V₃S₄ (trivanadium tetrasulfide) (#12) by r2SCAN meta-GGA → TD-DFT optical penetration depth δ_p at λ = 30.4 nm 53.4 nm, TD-DFT optical penetration depth δ_p at λ = 58.4 nm 9.1 nm, TDDFT reflectance at 30.4 nm 0.13 %, TDDFT reflectance at 58.4 nm 27.7 %